Relaxed structures from a DFT study of interstitial O near the interface of amorphous Al2O3 on amorphous InGaZn4O7

They can include metastable forms and reference structures, such as a clean host or a free molecule. Learned potentials proposed many of the starting structures, and made any amorphous part.

A periodic cell (Al52Ga11In11O156Zn44), relaxed in r2SCAN:
274
Lattice="11 0 0 0 11 0 0 0 25.5228" pbc="T T T"
O 2.186 0.314 0.001
Al 3.629 1.348 0.043
Zn 3.566 4.377 0.042
Zn 0.573 1.342 0.201
O 5.516 3.879 0.181
O 8.572 7.753 0.188
Al 10.694 4.579 0.342
Zn 2.28 6.936 0.34
Zn 10.531 7.889 0.445
Zn 5.09 8.621 0.403
Ga 6.656 0.496 0.514
O 7.016 9.726 0.603
In 7.572 5.817 0.684
O 3.202 8.819 0.794
Zn 8.63 2.301 1.421
O 3.002 5.591 1.444
O 6.011 7.202 1.464
O 3.965 1.872 1.699
O 10.44 1.555 1.839
O 6.897 1.353 2.121
O 7.769 3.973 2.067
O 10.867 4.471 2.13
O 0.863 7.599 2.11
In 7.764 8.453 2.143
In 5.713 3.185 2.289
Zn 4.466 6.497 2.408
Zn 1.36 5.703 2.581
O 8.671 6.584 2.564
Zn 2.366 8.876 2.633
Zn 10.717 10.897 2.803
Ga 3.066 0.95 3.043
O 9.557 9.353 3.006
O 1.682 10.675 3.042
Zn 0.341 2.787 3.18
O 4.861 4.853 3.355
In 8.956 4.81 3.643
Zn 10.516 7.678 3.562
O 3.8 7.895 3.645
O 6.982 9.589 3.695
O 2.179 2.434 3.789
O 4.43 10.966 3.791
Zn 6.366 0.607 3.856
O 5.564 2.468 4.375
Zn 5.282 8.934 4.438
O 1.95 5.496 4.458
O 10.234 3.399 4.713
In 3.385 3.861 4.7
Ga 8.68 10.002 4.657
O 10.31 0.164 4.822
Zn 5.749 5.731 4.861
O 0.974 8.407 4.872
O 9.95 6.33 5.027
Zn 2.642 7.304 5.134
Zn 1.097 10.372 5.153
O 7.571 4.995 5.273
O 7.709 0.423 5.424
Zn 4.353 0.58 5.639
O 6.368 7.377 5.586
In 0.375 4.869 5.774
Ga 8.152 6.835 5.93
O 8.941 8.642 5.882
Zn 9.493 1.503 6.029
O 2.496 0.302 6.113
O 4.665 4.614 6.105
In 6.496 3.202 6.175
O 5.039 9.751 6.191
O 1.848 3.612 6.644
In 10.809 8.049 6.627
O 3.321 7.714 6.902
O 5.422 1.449 6.991
Zn 6.637 10.785 6.953
Zn 1.6 1.654 7.074
O 8.29 2.51 7.16
Zn 5.413 8.173 7.286
Zn 2.946 9.657 7.304
O 0.577 6.247 7.43
O 0.929 9.518 7.517
O 10.796 1.429 7.641
O 8.675 6.781 7.744
Zn 4.672 5.101 7.974
O 6.271 4.039 8.188
Zn 2.291 6.956 8.344
O 6.724 9.453 8.369
Ga 2.022 3.876 8.509
O 5.589 6.719 8.535
Zn 4.324 1.251 8.603
Zn 9.885 2.804 8.671
Zn 7.238 2.455 8.835
O 3.943 10.319 8.833
Zn 0.235 10.79 8.798
O 2.617 2.162 8.873
Zn 7.297 5.591 8.881
Zn 10.166 5.687 8.861
O 3.084 5.25 9.084
In 8.42 8.452 9.176
O 0.403 4.064 9.346
O 8.749 4.375 9.387
O 9.501 10.179 9.37
O 5.939 1.413 9.769
O 2.168 7.909 9.996
Zn 5.795 10.293 10.03
O 8.785 1.968 10.173
O 10.239 7.119 10.159
O 1.28 0.066 10.439
O 7.489 7.018 10.393
Zn 5.534 7.271 10.401
In 2.991 9.732 10.643
Ga 8.864 0.204 10.771
In 2.253 1.849 11.117
Ga 0.822 7.382 11.097
Ga 8.406 3.585 11.187
Zn 3.41 5.217 11.168
O 4.862 8.869 11.216
O 7.37 10.237 11.192
O 4.07 0.609 11.318
Ga 5.348 2.282 11.32
O 3.776 3.336 11.295
O 6.576 3.771 11.324
Zn 0.338 4.45 11.321
Zn 8.863 6.867 11.747
O 9.541 4.937 11.88
O 4.921 6.151 11.935
O 1.608 5.831 11.969
O 0.535 2.695 12.055
O 9.862 0.26 12.295
O 0.213 8.576 12.269
Zn 0.601 10.459 12.349
Zn 6.342 5.112 12.746
O 2.459 10.117 12.759
O 8.395 2.548 12.917
Zn 4.684 7.839 12.986
Zn 7.402 9.649 12.981
Al 3.868 0.349 13.088
O 5.551 1.623 13.143
Ga 10.119 1.95 13.13
O 8.671 8.178 13.222
O 2.876 1.754 13.388
Zn 9.611 5.196 13.847
O 7.828 5.887 13.757
O 2.92 7.563 13.76
Zn 4.226 3.122 13.916
Al 1.981 6.085 13.898
Zn 10.436 8.357 14.019
Ga 7.017 2.285 14.13
Zn 1.437 2.792 14.125
O 6.187 8.333 14.136
O 2.661 4.45 14.177
O 0.234 1.179 14.341
O 4.248 10.14 14.311
O 10.446 3.627 14.444
O 6.099 3.951 14.397
O 0.243 6.48 14.376
Al 2.633 9.165 14.528
O 7.102 10.674 14.617
Al 7.663 7.401 14.733
O 0.856 9.53 14.79
Al 5.655 9.785 15.312
Al 0.232 10.984 15.563
O 7.748 1.865 15.8
O 9.136 7.844 15.761
O 4.08 2.805 15.867
Al 6.158 4.964 15.918
Al 7.994 0.138 16.043
O 9.603 10.441 16.047
Al 2.99 4.279 16.08
O 4.471 5.421 16.08
O 2.05 6.009 16.134
O 6.863 6.569 16.133
Al 10.707 3.727 16.157
Al 0.405 6.622 16.187
O 1.421 3.227 16.252
O 3.037 8.831 16.253
O 5.274 0.141 16.633
O 10.229 5.396 16.696
O 6.425 8.986 16.729
O 7.502 4.24 16.921
O 0.888 0.522 17.022
Al 9.771 8.932 16.989
Al 4.713 1.749 17.074
O 0.362 8.14 17.14
O 9.799 2.834 17.292
Al 1.593 1.973 17.548
Al 7.911 2.547 17.51
Al 3.536 6.215 17.458
Al 8.67 5.376 17.608
Al 6.446 7.482 17.742
Al 2.039 8.721 17.661
O 7.673 0.078 17.81
O 3.236 1.517 18.035
O 3.107 4.528 17.956
Al 6.053 10.258 18.032
O 6.057 2.462 18.084
O 5.081 6.495 18.39
O 7.813 6.615 18.537
O 2.554 7.261 18.528
O 9.463 9.43 18.676
O 2.224 10.009 18.843
O 1.044 2.904 18.947
Al 10.156 3.047 19.146
O 5.937 8.798 19.077
O 8.699 1.934 19.153
O 9.192 4.588 19.157
Al 8.904 0.154 19.251
Al 3.334 0.304 19.291
O 5.101 0.152 19.387
Al 2.496 4.102 19.533
Al 5.724 3.092 19.687
O 6.466 4.678 20.049
O 1.153 5.312 20.019
Al 5.215 5.926 20.058
Al 10.007 8.498 20.065
O 3.948 3.075 20.162
Al 8.16 5.631 20.177
O 0.733 8.381 20.17
O 10.673 0.262 20.263
Al 2.055 6.987 20.264
Al 1.181 10.12 20.412
O 9.319 6.997 20.479
O 3.587 5.58 20.608
Al 5.046 8.63 20.585
O 7.76 10.775 20.586
O 2.443 0.388 20.812
Al 6.124 0.335 20.918
O 10.517 3.047 20.977
O 3.315 8.335 20.97
O 5.967 2.078 21.13
O 5.874 7.14 21.188
Al 0.54 4.423 21.401
Al 10.756 1.435 21.676
O 9.537 9.181 21.661
O 5.316 9.952 21.694
Al 4.348 2.604 21.866
O 2.143 3.806 22.017
O 8.348 5.56 22.046
O 1.835 6.636 22.116
Al 9.028 7.306 22.204
Al 8.423 10.476 22.244
O 0.954 10.058 22.38
O 9.249 1.123 22.538
Al 3.278 5.336 22.482
Al 2.359 0.305 22.59
Al 2.964 8.063 22.736
O 3.994 1.126 22.767
O 4.719 4.076 22.825
O 1.09 1.614 22.934
O 6.839 0.329 22.997
O 10.772 4.848 22.959
O 7.63 7.945 23.02
O 4.212 6.829 23.148
Al 5.976 7.214 23.091
Al 8.953 4.59 23.349
O 10.432 7.493 23.299
O 7.553 3.382 23.413
Al 10.623 9.307 23.39
Al 5.074 10.543 23.409
O 3.263 9.839 23.503
Al 7.91 1.663 23.555
Al 0.821 6.359 23.649
Al 1.652 3.265 23.748
O 8.968 9.945 23.915
Al 6.041 4.221 24.018
O 2.29 5.089 24.084
O 5.758 8.859 24.126
O 6.528 5.885 24.236
O 1.94 7.86 24.222
Al 7.706 8.883 24.575
O 3.026 2.726 24.741
Al 2.125 9.561 25.022
O 5.056 0.404 25.097
O 0.4 3.161 25.089
O 9.08 4.739 25.134
O 0.304 9.531 25.108
O 8.029 1.47 25.28
O 0.364 6.144 25.432

A periodic cell (Al52Ga11In11O156Zn44), relaxed in r2SCAN:
274
Lattice="11 0 0 0 11 0 0 0 25.5228" pbc="T T T"
Al 3.615 1.343 0.03
Zn 3.538 4.372 0.042
Zn 0.564 1.342 0.186
O 5.495 3.873 0.172
O 8.557 7.741 0.176
Al 10.682 4.571 0.348
Zn 2.238 6.951 0.373
Zn 5.083 8.624 0.399
Ga 6.637 0.491 0.52
Zn 10.511 7.885 0.459
O 7 9.721 0.584
In 7.565 5.813 0.687
O 3.195 8.827 0.787
Zn 8.61 2.311 1.412
O 2.983 5.587 1.44
O 6.007 7.198 1.448
O 3.94 1.88 1.683
O 10.429 1.576 1.816
O 6.868 1.368 2.116
O 7.768 3.986 2.072
O 10.859 4.467 2.139
O 0.871 7.595 2.117
In 7.755 8.452 2.13
In 5.703 3.205 2.271
Zn 4.448 6.518 2.39
Zn 1.355 5.693 2.604
O 8.688 6.596 2.568
Zn 2.369 8.894 2.626
Zn 10.697 10.905 2.744
Ga 3.056 0.97 3.041
O 9.556 9.366 2.951
O 1.668 10.69 3.014
Zn 0.337 2.78 3.182
O 4.872 4.886 3.325
Zn 10.505 7.702 3.57
O 3.797 7.917 3.631
O 6.969 9.618 3.64
In 8.97 4.823 3.651
O 2.171 2.44 3.808
O 4.394 10.998 3.822
Zn 6.305 0.649 3.865
O 5.513 2.536 4.361
Zn 5.3 8.945 4.428
O 1.963 5.471 4.47
Ga 8.653 10.054 4.597
O 10.24 3.39 4.729
In 3.443 3.844 4.679
O 10.29 0.206 4.764
Zn 5.766 5.757 4.827
O 0.953 8.425 4.886
O 9.983 6.323 5.041
Zn 2.623 7.306 5.101
Zn 1.058 10.387 5.07
O 7.59 5.029 5.275
O 7.684 0.478 5.357
O 6.384 7.399 5.545
Zn 4.277 0.502 5.711
In 0.408 4.84 5.799
O 8.953 8.671 5.776
Zn 9.479 1.581 5.946
Ga 8.162 6.889 5.897
O 4.663 4.681 6.089
O 2.407 0.235 6.161
In 6.476 3.245 6.169
O 5.122 9.771 6.173
In 10.775 8.011 6.632
O 1.859 3.57 6.712
O 3.268 7.737 6.863
Zn 6.65 10.86 6.917
O 5.371 1.499 6.986
Zn 1.557 1.638 7.093
O 8.274 2.527 7.133
Zn 5.354 8.194 7.238
O 0.605 6.215 7.445
Zn 2.774 9.609 7.366
O 10.746 1.452 7.665
O 8.794 6.946 7.723
O 0.792 9.449 7.663
Zn 4.716 5.16 7.963
O 6.306 4.101 8.168
Zn 2.346 6.848 8.289
O 6.821 9.711 8.448
O 5.64 6.798 8.5
Zn 4.276 1.248 8.587
Zn 9.82 2.907 8.585
Ga 2.038 3.813 8.583
Zn 7.146 2.458 8.776
Zn 7.361 5.672 8.798
O 3.905 10.324 8.774
Zn 0.132 10.864 8.793
O 2.573 2.099 9.008
Zn 10.288 5.784 8.963
O 3.151 5.164 9.122
In 8.398 8.574 9.13
O 8.837 4.518 9.347
O 0.433 4.074 9.412
O 5.826 1.504 9.812
O 9.553 10.173 9.8
O 2.393 7.756 9.965
O 8.687 2.102 10.112
Zn 5.761 10.338 10.08
O 10.489 7.192 10.305
O 7.595 7.112 10.366
Zn 5.608 7.279 10.37
O 1.221 10.928 10.458
In 3.012 9.674 10.562
Ga 8.597 0.443 10.878
Ga 8.458 3.734 11.121
Ga 1.114 7.245 11.123
In 2.24 1.677 11.241
Zn 3.511 5.177 11.175
O 4.89 8.846 11.176
Ga 5.449 2.485 11.309
O 6.635 3.936 11.329
O 3.975 0.42 11.425
Zn 0.414 4.405 11.377
O 7.144 10.552 11.419
O 3.789 3.286 11.519
Zn 10.759 9.995 11.562
Zn 8.97 6.954 11.724
O 9.627 4.993 11.87
O 4.981 6.167 11.92
O 0.621 2.672 12.146
O 1.727 5.753 12.074
O 9.736 0.417 12.311
O 0.987 8.686 12.355
O 2.248 9.409 12.608
O 9.291 8.654 12.656
Zn 6.455 5.284 12.785
O 8.424 2.682 12.896
Zn 4.689 7.875 12.921
Zn 7.628 9.632 13.019
O 5.619 1.718 13.13
Al 4.212 0.509 13.163
Ga 10.135 2.016 13.175
O 2.899 1.579 13.508
O 7.978 6.243 13.613
Zn 9.663 5.329 13.832
Zn 4.2 3.193 13.855
O 3.084 7.427 13.948
Al 2.045 6.035 14.04
Ga 7.092 2.43 14.129
O 6.274 8.348 14.078
Zn 10.547 8.471 14.082
Zn 1.484 2.696 14.181
O 2.656 4.37 14.247
O 4.213 10.071 14.182
O 10.457 3.758 14.437
O 6.177 4.067 14.382
O 0.291 6.587 14.388
O 0.097 1.328 14.538
Al 2.676 9.049 14.614
O 7.096 10.651 14.626
Al 7.544 7.395 14.91
O 0.959 9.586 14.854
Al 5.649 9.749 15.267
Al 0.261 0.013 15.597
O 9.065 7.938 15.676
O 7.751 1.879 15.783
O 4.178 2.811 15.853
Al 8.016 0.153 16.006
Al 6.09 4.885 15.995
O 9.621 10.451 16.036
Al 10.707 3.718 16.144
Al 2.997 4.21 16.136
O 4.428 5.397 16.119
O 2.015 5.951 16.137
O 6.817 6.474 16.187
Al 0.393 6.607 16.206
O 1.422 3.19 16.297
O 3.102 8.79 16.323
O 5.239 0.091 16.584
O 10.191 5.408 16.696
O 6.372 8.904 16.696
O 7.465 4.198 16.972
Al 9.747 8.943 16.967
O 0.859 0.485 17.107
Al 4.713 1.703 17.064
O 0.335 8.137 17.117
O 9.787 2.856 17.3
Al 7.904 2.514 17.52
Al 3.499 6.192 17.482
Al 1.564 1.945 17.597
Al 8.652 5.327 17.639
Al 2.029 8.71 17.673
O 7.655 0.04 17.766
Al 6.407 7.444 17.784
O 3.229 1.494 18.018
O 3.087 4.499 17.992
Al 6.032 10.214 17.988
O 6.048 2.406 18.088
O 5.039 6.473 18.423
O 7.792 6.582 18.548
O 2.495 7.226 18.531
O 9.44 9.403 18.664
O 2.224 9.982 18.862
O 1.03 2.88 18.992
O 8.692 1.895 19.133
O 5.935 8.775 19.069
Al 8.893 0.121 19.237
Al 10.142 3.026 19.159
O 9.173 4.561 19.186
Al 3.324 0.287 19.289
O 5.092 0.119 19.353
Al 2.482 4.087 19.583
Al 5.707 3.058 19.682
O 1.116 5.302 20.026
O 6.444 4.645 20.052
Al 5.188 5.887 20.082
Al 9.986 8.48 20.062
O 3.938 3.037 20.171
Al 8.139 5.614 20.195
O 0.71 8.371 20.168
O 10.657 0.243 20.259
Al 2.014 6.972 20.272
Al 1.165 10.108 20.416
O 9.305 6.977 20.482
O 3.558 5.54 20.615
Al 5.031 8.601 20.576
O 7.749 10.748 20.571
O 2.432 0.378 20.811
Al 6.111 0.3 20.887
O 10.479 3.029 20.991
O 3.303 8.303 20.963
O 5.962 2.041 21.121
O 5.86 7.114 21.184
Al 0.498 4.411 21.403
Al 10.738 1.414 21.678
O 9.52 9.165 21.654
O 5.298 9.934 21.675
Al 4.356 2.573 21.87
O 2.108 3.797 22
O 8.325 5.549 22.054
O 1.816 6.628 22.118
Al 9.015 7.295 22.206
Al 8.406 10.457 22.239
O 0.935 10.051 22.377
O 9.228 1.102 22.532
Al 3.254 5.315 22.484
Al 2.345 0.293 22.591
Al 2.954 8.041 22.736
O 3.985 1.104 22.769
O 4.705 4.056 22.818
O 1.074 1.602 22.931
O 6.827 0.301 22.994
O 10.745 4.842 22.962
O 7.612 7.939 23.009
O 4.199 6.803 23.141
Al 5.963 7.198 23.092
O 10.42 7.484 23.297
O 7.535 3.364 23.41
Al 8.931 4.577 23.357
Al 10.61 9.294 23.393
Al 5.064 10.526 23.4
O 3.249 9.819 23.488
Al 7.892 1.642 23.552
Al 1.634 3.256 23.739
Al 0.807 6.348 23.656
O 8.959 9.931 23.91
Al 6.025 4.209 24.016
O 2.265 5.072 24.075
O 5.738 8.842 24.113
O 6.523 5.871 24.229
O 1.933 7.843 24.226
Al 7.691 8.876 24.567
O 3.016 2.721 24.723
Al 2.114 9.551 25.012
O 5.042 0.392 25.092
O 0.39 3.161 25.083
O 9.065 4.72 25.14
O 0.294 9.516 25.108
O 8.013 1.459 25.278
O 0.343 6.138 25.435
O 2.172 0.31 25.49

A periodic cell (Al52Ga11In11O156Zn44, charge +1, net moment 1 μB), relaxed in r2SCAN:
274
Lattice="11 0 0 0 11 0 0 0 25.5228" pbc="T T T"
Al 3.62 1.341 0.036
Zn 3.547 4.364 0.043
Zn 0.569 1.339 0.18
O 5.501 3.874 0.177
O 8.563 7.746 0.189
Zn 2.276 6.921 0.333
Al 10.688 4.574 0.354
Zn 10.526 7.886 0.45
Zn 5.091 8.629 0.401
Ga 6.647 0.497 0.513
O 7.005 9.725 0.594
In 7.569 5.824 0.681
O 3.201 8.81 0.787
Zn 8.619 2.323 1.402
O 2.994 5.583 1.449
O 6.02 7.206 1.465
O 3.95 1.883 1.691
O 10.435 1.581 1.822
O 6.879 1.374 2.114
O 7.773 3.999 2.075
O 0.866 7.601 2.129
In 7.764 8.465 2.137
O 10.86 4.475 2.15
In 5.713 3.209 2.266
Zn 4.458 6.518 2.389
Zn 1.359 5.709 2.597
O 8.706 6.621 2.599
Zn 2.368 8.882 2.613
Zn 10.701 10.911 2.742
Ga 3.059 0.969 3.035
O 9.559 9.377 2.979
O 1.675 10.685 3.022
Zn 0.337 2.786 3.184
O 4.885 4.889 3.34
Zn 10.499 7.692 3.563
O 3.807 7.917 3.639
In 8.973 4.831 3.651
O 6.978 9.628 3.668
Zn 6.323 0.641 3.848
O 2.173 2.436 3.817
O 4.401 10.998 3.827
O 5.522 2.517 4.361
Zn 5.293 8.957 4.421
O 1.967 5.486 4.476
Ga 8.676 10.056 4.617
O 10.236 3.394 4.743
In 3.437 3.86 4.662
O 10.306 0.215 4.78
Zn 5.765 5.779 4.841
O 0.971 8.429 4.899
O 9.979 6.338 5.067
Zn 2.64 7.319 5.113
Zn 1.085 10.396 5.05
O 7.585 5.038 5.278
O 7.705 0.489 5.378
O 6.383 7.411 5.591
Zn 4.289 0.544 5.696
In 0.409 4.853 5.801
O 8.951 8.69 5.825
Ga 8.171 6.893 5.915
Zn 9.481 1.589 5.951
In 6.478 3.252 6.143
O 4.67 4.662 6.089
O 2.425 0.247 6.165
O 5.109 9.787 6.171
In 10.79 8.03 6.632
O 1.851 3.577 6.716
O 3.321 7.748 6.884
Zn 6.649 10.861 6.912
O 5.383 1.503 7
Zn 1.545 1.647 7.071
O 8.259 2.535 7.139
Zn 5.392 8.233 7.271
O 0.616 6.234 7.448
Zn 2.794 9.625 7.357
O 10.734 1.458 7.657
O 8.778 6.93 7.745
O 0.826 9.448 7.683
Zn 4.704 5.145 7.954
O 6.316 4.111 8.171
Zn 2.349 6.855 8.288
O 6.757 9.618 8.406
O 5.648 6.773 8.495
Zn 4.266 1.259 8.593
Zn 9.839 2.913 8.606
Ga 2.034 3.811 8.586
Zn 7.145 2.458 8.768
Zn 7.364 5.669 8.816
O 3.926 10.321 8.787
Zn 0.132 10.864 8.787
O 2.558 2.089 9.002
Zn 10.289 5.793 8.959
O 3.153 5.162 9.116
In 8.396 8.562 9.143
O 8.835 4.52 9.348
O 0.427 4.082 9.412
O 5.83 1.511 9.809
O 9.532 10.184 9.761
O 2.388 7.747 9.971
O 8.671 2.105 10.101
Zn 5.721 10.323 10.066
O 10.47 7.203 10.302
O 7.578 7.094 10.367
Zn 5.589 7.253 10.374
O 1.2 10.926 10.465
In 2.983 9.668 10.559
Ga 8.581 0.442 10.854
Ga 8.45 3.731 11.132
Ga 1.097 7.24 11.122
In 2.235 1.675 11.247
Zn 3.49 5.175 11.186
O 4.876 8.828 11.162
Ga 5.447 2.501 11.306
O 6.627 3.955 11.313
O 3.972 0.399 11.414
Zn 0.411 4.403 11.387
O 7.144 10.489 11.355
O 3.78 3.283 11.49
Zn 10.736 9.997 11.575
Zn 8.958 6.947 11.734
O 9.622 4.991 11.869
O 4.971 6.168 11.92
O 0.604 2.663 12.132
O 1.719 5.754 12.071
O 9.697 0.418 12.3
O 0.977 8.687 12.348
O 9.293 8.663 12.639
O 2.24 9.392 12.599
Zn 6.452 5.285 12.791
O 8.408 2.679 12.881
Zn 4.686 7.874 12.933
Zn 7.625 9.636 13.011
O 5.618 1.714 13.111
Al 4.211 0.503 13.153
Ga 10.122 2.018 13.174
O 2.899 1.579 13.484
O 7.978 6.25 13.605
Zn 9.66 5.323 13.84
Zn 4.2 3.188 13.867
O 3.078 7.428 13.947
Ga 7.085 2.425 14.129
Al 2.04 6.03 14.066
O 6.274 8.352 14.067
Zn 10.529 8.463 14.093
Zn 1.481 2.68 14.188
O 2.651 4.36 14.237
O 4.208 10.066 14.174
O 10.435 3.735 14.433
O 6.169 4.064 14.376
O 0.279 6.579 14.382
O 0.103 1.302 14.507
Al 2.671 9.047 14.624
O 7.09 10.66 14.607
O 0.955 9.576 14.846
Al 7.537 7.397 14.912
Al 5.648 9.753 15.266
Al 0.254 0.003 15.589
O 9.067 7.935 15.664
O 7.75 1.878 15.774
O 4.171 2.799 15.848
Al 8.011 0.15 15.998
Al 6.086 4.879 15.998
O 9.613 10.442 16.022
Al 10.698 3.708 16.143
Al 2.991 4.201 16.136
O 4.421 5.388 16.112
O 2.007 5.948 16.116
O 6.802 6.473 16.177
Al 0.384 6.603 16.207
O 1.414 3.18 16.287
O 3.101 8.788 16.325
O 5.241 0.087 16.577
O 10.186 5.399 16.687
O 6.393 8.908 16.686
O 7.464 4.193 16.967
Al 9.74 8.94 16.967
O 0.853 0.479 17.096
Al 4.71 1.697 17.066
O 0.33 8.134 17.112
O 9.782 2.846 17.3
Al 7.9 2.505 17.523
Al 3.504 6.185 17.483
Al 1.558 1.936 17.595
Al 8.653 5.316 17.642
Al 2.024 8.705 17.677
O 7.656 0.052 17.76
Al 6.409 7.443 17.78
O 3.224 1.489 18.014
O 3.077 4.495 17.983
Al 6.038 10.216 17.987
O 6.043 2.406 18.085
O 5.043 6.464 18.417
O 7.795 6.581 18.537
O 2.492 7.217 18.524
O 9.435 9.404 18.661
O 2.223 9.981 18.859
O 1.027 2.876 18.986
O 8.688 1.897 19.14
O 5.928 8.772 19.058
Al 8.896 0.124 19.242
Al 10.14 3.022 19.165
O 9.175 4.559 19.189
O 5.094 0.119 19.348
Al 3.324 0.285 19.289
Al 2.479 4.082 19.578
Al 5.708 3.059 19.683
O 1.119 5.295 20.027
O 6.447 4.646 20.052
Al 5.19 5.888 20.083
Al 9.984 8.481 20.061
O 3.936 3.038 20.168
Al 8.14 5.612 20.196
O 0.709 8.367 20.161
O 10.657 0.241 20.257
Al 2.014 6.967 20.271
Al 1.166 10.105 20.415
O 9.297 6.981 20.481
O 3.559 5.542 20.613
Al 5.03 8.603 20.574
O 7.747 10.744 20.57
O 2.432 0.378 20.809
Al 6.111 0.302 20.885
O 10.486 3.026 20.994
O 3.301 8.304 20.958
O 5.96 2.042 21.12
O 5.862 7.118 21.182
Al 0.504 4.407 21.408
Al 10.742 1.411 21.68
O 9.523 9.165 21.656
O 5.298 9.936 21.674
Al 4.354 2.576 21.87
O 2.114 3.796 22.011
O 8.331 5.548 22.057
O 1.816 6.625 22.118
Al 9.016 7.295 22.207
Al 8.406 10.456 22.239
O 0.94 10.047 22.374
O 9.229 1.1 22.531
Al 3.258 5.317 22.486
Al 2.349 0.292 22.589
Al 2.953 8.046 22.732
O 3.986 1.106 22.771
O 4.708 4.058 22.821
O 1.075 1.598 22.941
O 6.828 0.303 22.997
O 10.752 4.84 22.968
O 7.615 7.938 23.015
O 4.2 6.81 23.141
Al 5.964 7.203 23.093
O 10.418 7.484 23.302
O 7.54 3.367 23.414
Al 8.938 4.577 23.359
Al 10.612 9.296 23.391
Al 5.066 10.53 23.399
Al 7.895 1.645 23.549
O 3.251 9.823 23.493
Al 1.637 3.255 23.744
Al 0.805 6.349 23.653
O 8.961 9.932 23.912
Al 6.03 4.212 24.015
O 2.275 5.077 24.084
O 5.744 8.847 24.118
O 6.519 5.876 24.237
O 1.931 7.847 24.221
Al 7.695 8.877 24.57
O 3.016 2.717 24.732
Al 2.119 9.549 25.015
O 5.047 0.394 25.097
O 0.394 3.162 25.093
O 9.07 4.726 25.146
O 0.297 9.522 25.109
O 8.023 1.464 25.276
O 0.355 6.139 25.442
O 2.18 0.303 25.519
